First-principles data

monoclinic HfO2 [P21/c], W on Hf's site next to interstitial H, net spin 2 μB at charge +1 and 1 μB at charge 0, in a metastable form at charge +1 by r2SCAN meta-GGA (remark: the spin is unsure; a lower electronic state was found; from an extrapolated curve; such values missed their lab check) => structural relaxation energy of the q = 0 state from the atomic positions of the q = +1 state 3.04 eV
α-Al2O3 [R-3c], interstitial Ni, net spin 2 μB at charge +2 and 1 μB at charge +1 by DD-r²SCAN (remark: such values missed their lab check) => structural relaxation energy of the q = +2 state from the atomic positions of the q = +1 state 1.59 eV, S (q = +2, from the q = +1 geometry) 20, effective mode energy in charge state +2, one-dimensional +2/+1 configuration coordinate 75 meV, structural relaxation energy of the q = +1 state from the atomic positions of the q = +2 state 1.60 eV, S (q = +1, from the q = +2 geometry) 20, effective mode energy in charge state +1, one-dimensional +2/+1 configuration coordinate 74 meV
ordered Hf$_{0.5}$Zr$_{0.5}$O$_{2}$ [Pc], substitutional Cr on the Hf site, net magnetization 1 μB (q = +1), 2 μB (q = 0) by HISS (remark: such values missed their lab check) => structural relaxation energy of the q = +1 state from the atomic positions of the q = 0 state 1.15 eV, S (q = +1, from the q = 0 geometry) 31, effective mode energy in charge state +1, one-dimensional +1/0 configuration coordinate 31 meV, structural relaxation energy of the q = 0 state from the atomic positions of the q = +1 state 1.47 eV, S (q = 0, from the q = +1 geometry) 44, effective mode energy in charge state 0, one-dimensional +1/0 configuration coordinate 29 meV
low quartz (SiO$_{2}$), complex formed by Cu in an interstitial position and substitutional C on the O site, M$_{tot}$ = 1 μ_B at q = 0, M$_{tot}$ = 0 μ_B at q = -1, metastable state at q = -1 by HSE06 hybrid DFT (remark: such values missed their lab check) => structural relaxation energy of the q = 0 state from the atomic positions of the q = -1 state 1.06 eV, S (q = 0, from the q = -1 geometry) 23, effective mode energy in charge state 0, one-dimensional 0/-1 configuration coordinate 35 meV, structural relaxation energy of the q = -1 state from the atomic positions of the q = 0 state 1.02 eV, S (q = -1, from the q = 0 geometry) 23, effective mode energy in charge state -1, one-dimensional 0/-1 configuration coordinate 34 meV
hexagonal La$_{2}$O$_{3}$, substitutional Co on the La site, M$_{tot}$ = 3 μ_B at q = -1, M$_{tot}$ = 2 μ_B at q = -2, metastable state at q = -2 by HISS (remark: it has rearranged away from the named sites; from an extrapolated curve; such values missed their lab check) => structural relaxation energy of the q = -2 state from the atomic positions of the q = -1 state 1.53 eV
3C-SiC [F-43m], interstitial Si, net spin 1 μB at charge +3 and 2 μB at charge +2 by HSE06 hybrid DFT (remark: the spin is unsure; depends on the cell's size; such values missed their lab check) => structural relaxation energy of the q = +3 state from the atomic positions of the q = +2 state 0.13 eV, S (q = +3, from the q = +2 geometry) 1.5, effective mode energy in charge state +3, one-dimensional +3/+2 configuration coordinate 62 meV, structural relaxation energy of the q = +2 state from the atomic positions of the q = +3 state 0.12 eV, S (q = +2, from the q = +3 geometry) 1.4, effective mode energy in charge state +2, one-dimensional +3/+2 configuration coordinate 56 meV
Si, complex formed by interstitial Si and a substitutional Au impurity, M$_{tot}$ = 1 μ_B at q = 0, M$_{tot}$ = 0 μ_B at q = -1, metastable state at q = -1 by HISS (remark: it has rearranged away from the named sites; one charge is never the lowest (negative U); such values missed their lab check) => structural relaxation energy of the q = 0 state from the atomic positions of the q = -1 state 0.01 eV, S (q = 0, from the q = -1 geometry) 0.23, effective mode energy in charge state 0, one-dimensional 0/-1 configuration coordinate 36 meV, structural relaxation energy of the q = -1 state from the atomic positions of the q = 0 state 0.01 eV, S (q = -1, from the q = 0 geometry) 0.22, effective mode energy in charge state -1, one-dimensional 0/-1 configuration coordinate 35 meV
anatase TiO2 [I41/amd], Mn on Ti's site, net spin 2 μB at charge +1 and 3 μB at charge 0 by HSE06 hybrid DFT (remark: the same atoms are lower as another defect; the spin is unsure; may be a broken-symmetry spin state; from an extrapolated curve; such values missed their lab check) => structural relaxation energy of the q = +1 state from the atomic positions of the q = 0 state 1.18 eV, S (q = +1, from the q = 0 geometry) 27